DFT results

[PBEsol + Landauer transport] Zn in the core of the Σ13 (431)[-111] STGB in FCC Cu, sitting substitutionally on Cu positions, solute excess counted as 3.07 solute atoms per nm² (remark: the same calculation in r2SCAN missed its lab check on pure metals' clean boundaries; may not be converged): specific resistance added to the clean boundary's = -0.013 fΩ m², specific resistance = 0.128 fΩ m², mean electron reflection probability = 12.9 %, Landauer conductance per area = 1.009 ×10¹⁵ S/m²